InGaZnO4 (amorphous, quench rate = 270 K/ps), O atom (bonded to 2 In, 1 Ga and 1 Zn; to 1 In, 1 Ga and 1 Zn without the defect; 3.91 Å from the defect) at interstitial H (charge -1; as a hydroxyl; nearest metals Ga at 2.3 Å, Ga at 2.3 Å, Zn at 2.4 Å, Zn at 2.5 Å and In at 3.2 Å)
functional: LAK on r2SCAN geometries
remark: such values missed their lab check; a learned potential made the glass; metals trap two of the electrons, and in HSE06 such forms are almost never as stable as charge +1; includes a lasting rearrangement of the glass
¹⁷O QCC (C_Q): 2.62 MHz